First-principles data

DFT (r2SCAN) run on HfZrO4 in Pc, Al on Hf's site next to Ti on Hf's site, an ordered alloy, in its lowest form at each charge (remark: the supercell may bias an open shell's anisotropy; not checked against measurements) finished: sensitivity of the defect formation energy to biaxial tensile strain in the (001) plane, charge state -2, electron chemical potential at the VBM = -25 meV/%, dE^f/dε under [100] uniaxial tension, charge state -2, E_F = E_V = -15 meV/%
DFT (r2SCAN) run on alpha-aluminium oxide, defect pair of substitutional magnesium on the aluminum site and substitutional zinc on the aluminum site (Mg_Al–Zn_Al), in its lowest form at each charge (remark: the supercell may bias an open shell's anisotropy; not checked against measurements) finished: sensitivity of the defect formation energy to biaxial tensile strain in the (001) plane, charge state +1, electron chemical potential at the VBM = -143 meV/%, rate of change of the formation energy with uniaxial-stress tensile strain along [100], q = +1, Fermi energy at the valence band edge, lowest value over orientations = -61 meV/%, formation energy change per unit tensile strain under [100] uniaxial stress, highest value over orientations, q = +1, E_F at the valence band maximum = -33 meV/%
DFT (r2SCAN) run on alpha-quartz silicon(IV) oxide in P3₂21, defect pair of substitutional sulfur on the oxygen site and the oxygen self-interstitial (S_O–Oᵢ), in its lowest form at each charge (remark: the supercell may bias an open shell's anisotropy; not checked against measurements) finished: sensitivity of the defect formation energy to biaxial tensile strain in the (001) plane, charge state +1, electron chemical potential at the VBM = -144 meV/%, rate of change of the formation energy with uniaxial-stress tensile strain along [100], q = +1, Fermi energy at the valence band edge, lowest value over orientations = -113 meV/%, formation energy change per unit tensile strain under [100] uniaxial stress, highest value over orientations, q = +1, E_F at the valence band maximum = -29 meV/%
DFT (r2SCAN) run on β-gallia, defect pair of substitutional beryllium on the gallium site and substitutional fluorine on the oxygen site (Be_Ga–F_O), in its lowest form at each charge (remark: the supercell may bias an open shell's anisotropy; not checked against measurements) finished: sensitivity of the defect formation energy to biaxial tensile strain in the (001) plane, charge state +1, electron chemical potential at the VBM = 60 meV/%, dE^f/dε under [100] uniaxial tension, charge state +1, E_F = E_V = 0 meV/%